Simulation summary

| crystal | symmetry | system | functional | cRPA Hubbard U for the frontier d bands [eV] | cRPA Hund's coupling J for the frontier d bands [eV] | U/W (cRPA, frontier d bands) | ratio (cost of electron transfer between two ions)/(orbital broadening by hopping) |
|---|---|---|---|---|---|---|---|
| CuLa5O15Ti3 | P3c1 | bands: r2scan | constrained RPA (on r2SCAN's bands without spin) | 1.9 | 0.29 | 13.20 | 12.24 |
| ErO9Ru3 | P-3m1 | bands: r2scan | constrained RPA (on r2SCAN's bands without spin) | 2.7 | 0.26 | 1.16 | 1.23 |
| Ca3CoO6Zn | R-3c | bands: pbesol | constrained RPA (on PBEsol's bands without spin) | 2.5 | 0.31 | 0.83 | 2.54 |
| O5Ru2 | C2/c | bands: r2scan | constrained RPA (on r2SCAN's bands without spin) | 2.0 | 0.23 | 0.61 | 0.67 |